Computed values

DFT-HSE06 run on TiAgCu (I4mm), constrained to the ZrAgCu lattice finished: theoretical band gap Eg = 0.00 eV